DFT results

Formula; Space group; System; Theory; Result
TaIr3Ge4; Pm, No. 6; ISPIN = 1; DFT (r2SCAN); "shear modulus μ 66 GPa; Young's modulus 176 GPa"
CeYNi4; F-43m, No. 216; -; DFT (r2SCAN); average volume per atom 15.1 Å³/atom
CrSeI; F-43m; -; DFT (PBE); total magnetic moment per atom 1.00 Bohr magnetons per atom
CaSiN2; I-42d, No. 122; -; an optimally tuned hybrid (PBE-based); "calculated optimally tuned hybrid-functional separation between the lowest direct gap and the fundamental gap 0.18 eV; tuned short-range exact-exchange mixing parameter 24.4 %; second central moment of the Wannier function used in the tuning procedure 1.62 Å²"
RbTiCl3; Cmcm, No. 63; -; r2SCAN+rVV10; calculated band gap 0.74 eV
K3Cu4S8; Imm2, No. 44; -; DFT (r2SCAN); S p character at E_F 89 %
Gd3Co7Ir2B6; Cmmm, No. 65; -; DFT (r2SCAN); enthalpy of formation -0.46 eV/atom
KNiPO4; Pna21; -; r2SCAN+U; calculated direct gap E_g^dir 3.56 eV
LiIrGa2; Fm-3m; -; DFT (r2SCAN); "density 10.27 g/cc; E_coh per atom 4.13 eV/atom; N(E_F) 0.36 per eV per atom"
Na3ZnAlS4; I41cd; -; r2SCANh; enthalpy of formation -1.34 eV/atom
CsAgCl3; I4/mmm; -; DFT (r2SCAN); total magnetic moment per atom 0.00 Bohr magnetons per atom
LiSrNiF6; C2/c, No. 15; -; DFT (r2SCAN); voltage averaged over the extraction of all lithium 5.11 V